Calculated properties

Within r2SCAN, Mg occupying Al sites at a symmetric tilt boundary in CsCl-type RuAl (Σ = 5, boundary plane (310), tilt axis [001]) (boundary loaded with 1.18 solute atoms per nm²) is found to have a shortest Mg-Ru distance of 2.59 Å, a shortest Mg-Al distance of 2.59 Å, a Bader charge of the Mg solute of 1.59 e and an expansion normal to the boundary, relative to the clean one of 0.02 Å.